Simulation summary

oxygen vacancy with 2 incorporated fluorine atoms near the interface of amorphous Al2O3 on amorphous In3GaZn2O8 (6.7 Å deep in a-In3GaZn2O8, measured from interface 2) was studied in r2SCAN (remark: one site in one model; shallow levels aren't counted), where its lowest-formation-energy charge state across the whole amorphous In3GaZn2O8 band gap equals 0.00 e.
an O vacancy with added F near the interface of amorphous HfO2 on amorphous In3GaZn2O8 (2.9 Å into the amorphous In3GaZn2O8 from interface 1) was studied in HSE06 (remark: one site in one model; shallow levels aren't counted), where its lowest-formation-energy charge state across the whole amorphous In3GaZn2O8 band gap equals 1 e.